DFT results

| compound | symmetry | case | theory | remark | result |
|---|---|---|---|---|---|
| reaction Ru(EtCp)(dmpd)* + O* → Ru(dmpd)* + cyclo[C(CH2CH3)(O)CHCHCHCH]* on Ru(0001) | - | dmpd: 2,4-dimethylpentadienyl | optB88-vdW//rev-vdW-DF2 | this method puts whole depositions too far uphill; an adsorbed state has a lower form, perhaps behind a barrier | reaction energy with each species adsorbed separately -0.85 eV |
| gaseous Ta(O)H2⁻ | - | singlet, anion of: dihydridooxotantalum | ωB97X-D3(BJ) | a ground state's spin is unsure | Ta–O distance 1.733 Å; Ta–H interatomic distance (central atom to ligand) 1.863 Å; ∠H–Ta–H 135 deg; θ_H-Ta-O 112 deg |
| β-Si<sub>3</sub>N<sub>4</sub> | P6<sub>3</sub>/m, #176 | Al dopant on a Si site, charge -1, Cs symmetry, atom: the defect's Al, with 4 N as neighbours | HSE06 at r2SCAN's lattice | - | highest local vibrational mode (LVM) frequency with only this atom allowed to move 539 cm-1 |
| α-Al2O3 | R-3c | C on Al's site next to a vacancy of O, in its lowest form at each charge | HSE06 hybrid DFT | not checked against measurements | P<sub>min</sub> (q = +1, E<sub>F</sub> at VBM), lowest principal value of the elastic dipole tensor P<sub>ij</sub> (P > 0 for expansion) -6.2 eV; P<sub>2</sub> (principal elastic dipole components ordered P<sub>1</sub> ≤ P<sub>2</sub> ≤ P<sub>3</sub>, positive = expansive), q = +1, E<sub>F</sub> = E<sub>VBM</sub> -3.1 eV; highest principal component of the elastic dipole tensor, P<sub>max</sub> (charge state +1, Fermi level at the valence band maximum, positive for expansion of the host) 14.5 eV |
| clean anatase TiO<sub>2</sub>(101) surface | - | reaction HfCl4 → HfCl3* + Cl* (dissociative adsorption), slab model with a 1.16 nm² lateral cell | r2SCAN+rVV10 | - | q<sub>Bader</sub> of the reacting Ti atom at the TS 2.33 e; q<sub>Bader</sub> of the reacting O atom at the TS -1.26 e; q<sub>Bader</sub> of the reacting Hf atom at the TS 2.50 e; q<sub>Bader</sub> of the reacting Cl atom at the TS -0.60 e |
| uncovered (111) face of aluminum | - | surface Al atom (bonded to 9 Al, and to N of the adsorbate; 0.2 Å above the adsorbate-free surface's top heavy atom; one of 2 alike) beside intact adsorbed NH2, areal coverage of 0.91 per square nanometer | r2SCAN ΔSCF on r2SCAN+rVV10 geometries | its lab check passed, but had no case like this | Al 2p3/2 binding energy (referenced to the Fermi level, calibrated to one measured line) 73.07 eV; Al 2p3/2 binding energy shift relative to the substrate peak 0.42 eV; initial-state contribution to the substrate-referenced aluminum 2p3/2 binding-energy shift 0.40 eV; ΔBE_final(Al 2p3/2) vs. substrate peak 0.02 eV |
| non-crystalline InGaZnO<sub>4</sub> formed by cooling at 3 kelvin per picosecond | - | O atom (of a hydroxyl; neighbours In at 2.19 Å (which has 5 O), In at 2.19 Å (6 O), In at 2.30 Å (5 O); H at 0.974 Å; 0.97 Å from the defect) at an O vacancy holding two H (charge +2; as one H on metal and a hydroxyl; the missing O was bonded to 2 In and 1 Zn; nearest metals In at 2.1 Å, Zn at 2.1 Å, In at 2.2 Å, Ga at 2.9 Å and Zn at 3.4 Å) | LAK ΔSCF on r2SCAN geometries | a learned potential made the glass; without the cell's charged background, about 0.2 eV higher per unit of positive charge | O 1s XPS binding energy shift vs. the mean over O atoms in the defect-free film 1.88 eV |
| a free-standing (111) film of 6 cation layers cut from polar orthorhombic (Pca21) ZrO2 | - | polar axis c, 1×2 cell, with 2 × (OH⁻ added on the positive face and H⁺ added on the negative face) per 92 Å² cell | r2SCAN+rVV10 | not checked against measurements | effective CN in cation plane 1, counted from the surface toward which the polarization points 6.1; effective CN in cation plane 2, counted from the surface toward which the polarization points 6.7; effective CN in cation plane 3, counted from the surface toward which the polarization points 6.8; effective CN in cation plane 4, counted from the surface toward which the polarization points 6.8; effective CN in cation plane 5, counted from the surface toward which the polarization points 6.7; effective CN in cation plane 6, counted from the surface toward which the polarization points 5.8 |
| GaSb | F-43m, #216 | 90° Shockley partial, Burgers vector 1/6⟨112⟩, line along ⟨110⟩, glide plane (111), core structure: glide set, with the double-period reconstruction, dipole array with cores 21 Å apart | dielectric-dependent r2SCAN hybrid on r2SCAN geometries | not checked against measurements | average line energy of the Ga- and Sb-terminated dislocation cores, sum of core, elastic strain and fault terms 0.436 eV/Å |
| Re at the bcc Mo Σ19 (116)[1-10] symmetric tilt boundary | - | lowest-energy site, one solute atom per 0.61 nm² | r2SCAN meta-GGA | - | nearest Mo neighbour distance from the Re solute 2.54 Å; Re solute charge from Bader analysis -0.93 e; site volume of the Re solute from Voronoi tessellation 14.5 Å3 |
| HfN | Fm-3m, #225 | dissolved Ru, chemical-potential range limited by precipitation of the pure elements or by vacancies forming spontaneously, without other compounds as competing phases | r2SCAN meta-GGA | not checked against measurements; this route is in doubt | Hf-rich equilibrium activation enthalpy of interstitial diffusion, with its most stable site as the zero of energy 5.85 eV; N-rich equilibrium activation enthalpy of interstitial diffusion, with its most stable site as the zero of energy 6.74 eV |
| cleavage of the Si–Ge bond by aqueous HF<sub>2</sub>⁻ in the Si(GeH<sub>3</sub>)<sub>3</sub>-GeH<sub>3</sub> cluster model of SiGe | - | plus 3 explicit H2O, etchant conc. 1 M, proceeding associatively | LC-ωPBE-D3(BJ)/SMD//B3LYP-D4 | this method missed its lab check; in ωB97M-V/SMD it lies below a neighboring minimum, so is no barrier from that side | free energy of the third activated complex (H transfer) relative to the sum of the individual reactant free energies at 25 °C 108.0 kJ/mol |
| the aqueous cleavage of the Si-Si bond of SiH(OH)-Si on an edge of a ten-atom cage cut from silicon and capped with H, as on a (100) face (a cluster model of silicon) by OH⁻ | - | 3 further explicit waters, etchant at 1 mol/L, associative path | ωB97M-V/SMD//B3LYP-D4 | this method missed its lab check | gas-phase electronic energy term in the Gibbs free energy barrier ΔG‡ at 25 °C 33.0 kJ/mol; solvation contribution to the Gibbs free energy of activation (implicit solvent, 25 °C) 15.2 kJ/mol; zero-point energy contribution to the Gibbs free energy of activation at 25 °C 0.1 kJ/mol; ΔH<sub>therm</sub> contribution to ΔG‡(25 °C) -5.1 kJ/mol; entropic contribution (−TΔS‡) to the Gibbs free energy of activation at 25 °C 13.8 kJ/mol |
| bare W(110) | - | full inhibitor layer of butyltrihydroxysilane (bound by Si(nBu)(OH)3 → SiC4H11O3* + ½ H2), 1.48 nm² cell, 5.4 molecules per nm² | r2SCAN+rVV10 | its electronic state is in doubt | diameter of the largest gap after removing the most weakly bound molecule 0.2 Å |
| amorphous In-Ga-Zn-O (In:Ga:Zn = 4:1:1) | - | Ga atom (bonded to 6 O; 3.25 Å from the defect) at interstitial H (charge -1; as H on metal; nearest metals In at 1.7 Å, In at 2.1 Å, In at 3.1 Å, Ga at 3.2 Å and Ga at 3.4 Å) | LAK on r2SCAN geometries | such values missed their lab check; a learned potential made the glass; usually not the lowest form at this charge; the sign means little, as η is near 1 | NQCC C_Q for Ga-71 -11.5 MHz |
| amorphous HfO2 with 6.7 OH per nm² | - | reaction O-H* + Ru(EtCp)2 → O-Ru(EtCp)* + EtCpH (Ru(EtCp)2 = bis(ethylcyclopentadienyl)ruthenium) at a full inhibitor layer of butylphosphonic acid (bound by BuPO3H2 + OH* → PC4H10O3* + H2O; 3.3 per nm²), less one molecule per cell,, 1.19 nm² cell | optB88-vdW//r2SCAN+rVV10 | not checked against measurements; an unconfirmed saddle; one patch of a glass that a learned potential made | transition-state energy relative to the separated reactants 0.30 eV; energy barrier with respect to the adsorbed state 1.84 eV; transition-state destabilization by the inhibitor (positive if raised), inhibited minus uninhibited surface at their respective best sites -0.11 eV |